Zr2VAl3 (space group R-3m), neutral V vacancy, 24-atom cell by LDA → density of states within about 0.4 eV of the Fermi level 0.900 states/eV per atom
(110) KBaHgSb surface (space group No. 216), 8.7 Å thin film by HSE → calculated smallest direct gap 0.773 eV
Pt3Sn2 (space group Pnma), (001) surface, 8.8 Å film by r²SCAN → surface energy 0.87 J/m2
3R-indium(II) selenide, Sr dopant on an In site (SrIn) (site 1 of 2), 1-in-14 replacement by MACE-MPA-0+D3(BJ) (machine-learned potential) → substitution energy -1.69 eV
calcium tin oxide (space group No. 148), Bi dopant on a Ca site (BiCa), 1-in-8 replacement by r²SCAN+D3(BJ) → substitution energy 6.93 eV
CaCoGa₄ (space group No. 51) by r²SCAN → formation energy -0.39 eV/atom
(001) MnNiGe surface (space group No. 62), 3.5 Å thin film by HSE → magnetic moment 1.47 μB/atom
CrPS₃Te (space group No. 12) by rVV10 → lowest optical phonon at the zone centre (negative if imaginary) 60.55 cm⁻¹
Sc₄CNO₂ (space group No. 139) by MS1 (remark: doubtful: it includes the strain energy of another functional's geometry) → formation energy -2.31 eV/atom
Ca₄Mg₃ (space group No. 148), neutral Ca-on-Mg antisite (CaMg), 28-atom simulation cell, Ca-rich chemical potentials by MS2 (remark: doubtful: it includes the strain energy of another functional's geometry) → formation energy 0.22 eV
Cu2ZnAlTe4 (space group I-42m), neutral Al-on-Cu antisite, 32-atom cell, from the pure elements by GGA-PBEsol → formation energy -1.10 eV
Sr₄SnP (space group No. 123) by r²SCAN → volume 37.0 Å³/atom